Calculated properties

| Formula | Space group | System | Method | Remark | Result |
|---|---|---|---|---|---|
| tetragonal Ni₄Zn₃Al | I4/mmm, no. 139 | using the Pt₄Zn₃Al cell parameters | HSE | - | lowest q = 0 optical phonon frequency ν_opt (minus sign if imaginary) 90.45 cm-1 |
| orthorhombic PbLaKSeTe₂ | Cmcm, no. 63 | - | GGA-PBEsol | - | reciprocal of the direction-averaged inverse hole effective mass 0.628 m0; VRH shear modulus G 6.20 GPa; modulus of elasticity (Hill average) 16.38 GPa; Poisson's ratio (Hill) 0.322; polycrystalline longitudinal elastic wave velocity vl 2.067 km s⁻¹ |
| trigonal Sn₆STe₅ | P-3m1, no. 164 | P = 2 GPa | optB88-vdW | - | cell volume per atom 30 Å³ per atom |
| monoclinic Ba₂SrCu₆Al₃ | C2/m, no. 12 | - | r²SCAN | doubtful: the k-mesh, or the interpolation on it, may be too coarse | average DOS within approximately ±0.4 eV of the Fermi level 0.546 states/eV per atom |